First-principles data

Q: What does r2SCAN+rVV10 on r2SCAN geometries give for brittle cleavage parallel to the (010) crystallographic plane of HfO₂ (hafnium dioxide) (Pca2₁) (polar orthorhombic structure, axes b < c < a, cut between atomic planes 0.71 Å apart, with O outermost on both sides) (remark: not checked against measurements)?
A: The relaxed W_sep (1×1 cell, total for the two surfaces) is 4.64 J m⁻², the unrelaxed work of separation (both surfaces combined) is 6.35 J m⁻² and the rigid-block cohesive strength estimated at the separation of maximum traction in r2SCAN is 48.3 GPa.

Q: What does RPBE on rescaled r2SCAN geometries give for cleavage through a sheet of Cu on Ru sites in the (0001) plane of Ru (P63/mmc) (5.26 Cu per nm² or 1 per 3 primitive cells of the plane, neutral cell, cut between atomic planes 2.13 Å apart) (remark: not checked against measurements)?
A: The relaxed cleavage energy (sum over both faces) is 4.15 J m⁻².

Q: What does RPBE on rescaled r2SCAN geometries give for (100) cleavage through a layer of substitutional Ga on Cu sites in Cu (copper) (Fm-3m) (Ga areal density 3.92 nm⁻², i.e. 1 per 4 in-plane primitive cells, uncharged cell, interlayer spacing 1.79 Å at the cut) (remark: not checked against measurements)?
A: The relaxed cleavage energy (sum over both faces) is 2.29 J m⁻².

Q: What does PBEsol on rescaled r2SCAN geometries give for brittle cleavage parallel to the (100) crystallographic plane of NiSi₂ (nickel disilicide) (Fm-3m) (fluorite, interlayer spacing at the cut 1.35 Å, complementary Si and Ni terminations) (remark: not checked against measurements)?
A: The relaxed W_sep (1×1 cell, total for the two surfaces) is 3.62 J m⁻², the unrelaxed work of separation (both surfaces combined) is 4.02 J m⁻² and the rigid-block cohesive strength estimated at the separation of maximum traction in r2SCAN is 26.1 GPa.